Calculations on one triplet O2 molecule in hydrogenated amorphous silicon carbide (SiC:H) with 42% H (modelled as Si40C44H60) (at one cell's bottleneck, in a ring of 9 Si and 9 C atoms, centred 1.66 Å from the nearest atom of the undisturbed glass, closest contact O to H 1.87 Å) with r2SCAN+rVV10 (remark: not checked against measurements; the glass is a bond-switching model; the search can miss sites where the gas takes an electron or reacts) yield a bottleneck energy of the easiest permeation path through the glass, relative to the permeant in vacuum of 1.50 eV, a migration barrier from the lowest-energy site to the highest saddle point on the most favorable path through the glass of 1.66 eV and a ZPE-corrected minus uncorrected permeation barrier of 0.05 eV. Calculations on MoCl₃_ads on molybdenum (111) with rev-vdW-DF2 (remark: this method missed its lab check on binding energies; some starts fell apart, so it may be short-lived) yield an adsorption free energy in the harmonic approximation at 200 °C and 10 Pa of -5.75 eV, an adsorption free energy in the harmonic approximation at 300 °C and 10 Pa of -5.46 eV and an adsorption free energy in the harmonic approximation at 400 °C and 10 Pa of -5.17 eV.